First-principles data

crystal; space group; case; functional; result; lab value
Sb₂AsPO₁₀; C2; uniaxially strained by -1.5% along [001]; GGA-PBE; cell volume per atom 13.3 Å³ per atom; -
TiTaN₂; P-3m1; -; PET-OMat-S (machine-learned potential); lowest zone-center optical phonon frequency (negative if imaginary) 166.0 1/cm; -
W₂Mo₅; C2/m; under 2.5 GPa; r2SCAN meta-GGA; calculated bandgap 0.00 eV; -
InGa5N6; P31m; -1% biaxial strain in the (10-10) plane; RPBE; calculated lowest direct bandgap 1.658 eV; -
Ni₂Cu₃Ag₃; P-6m2; -; r2SCAN meta-GGA; density of states within about 0.2 eV of the Fermi energy 0.477 states/eV per atom; -
NiAs-type CrSb; -; input structure in space group P63/mmc; GGA-PBE; "density of states within about 0.4 eV of the Fermi energy 0.574 states/eV per atom; spin polarization near the Fermi level 33.81 %; largest single-site spin moment (m_max) 2.839 Bohr magnetons"; ordered moment 2.7 μB (hexagonal, for Cr, neutron diffraction)
In7P4As3; Cm; +2.4% biaxial strain in the (001) plane; GGA-PBEsol; "energy relative to the unstrained structure 10.43 meV atom⁻¹; half-trace of the in-plane stress tensor (compression negative) 2.763 GPa"; -
Ga2Al2AsSb3; P-4m2; -; HSE06 hybrid DFT; calculated lowest direct bandgap 1.335 eV; -
ordered In₀.₅Ga₀.₅Se; -; 2D form, ε_biax = -0.75% in plane; GGA-PBEsol; calculated lowest direct bandgap 1.600 eV; -
In₂GaAlN₄; Pc; -0.8% equibiaxial strain in (001); GFN1-xTB (tight binding); cell volume per atom 14.5 Å³ per atom; -
TaInF5; Immm; -; PBE+D3(BJ); cell volume per atom 20.2 Å³ per atom; -
moissanite-6H (SiC); -; input structure in space group P63mc; non-SCC DFTB (tight binding); total energy with respect to the R3m structure -0.35 meV atom⁻¹; -